Simulation summary

Calculations on the ligand transfer F* + BCl3 → Cl* + BFCl2, which hands Cl to a top Al atom (originally bonded to 5 F) on amorphous AlF3 (1.39 nm² cell) with r²SCAN+rVV10 (remark: one site of one small amorphous model) yield a product-state length of the new Cl-Al bond of 2.08 Å.